Calculated properties

## monoclinic hafnium oxide in P21/c, carbon on the oxygen site, on the O site with 4 Hf neighbours at a mean 2.20 Å, net spin 0 μB at charge 0 and 1 μB at charge -1
DFT-HSE06 results
remark: one charge is never the lowest (negative U); a lower electronic state was found; such energies were too low in their lab check
vertical excitation energy from the defect level to the CBM, initial charge state -1: 4.82 eV